Calculated properties

Formula	System	Method	Remark	Core-level C 1s binding energy (from the vacuum level of the adsorbate-free surface, calibrated to one measured line) [eV]
low-cristobalite SiO2 (101) facet terminated by single silanols at 4.9/nm²	C atom (in C3H8O2V; bonded to 3 H and C; one of 2 alike) of the adsorbed product of the step O-VO(OiPr)2* → O-VHO(OiPr)* + Me2C=O (earlier: VO(OiPr)3 binds at O-H and loses OiPr as iPrOH), coverage 0.61 per nm²	HSE06 ΔSCF on r2SCAN+rVV10 geometries	its lab check passed, but had no case like this; the product may have lower forms	290.28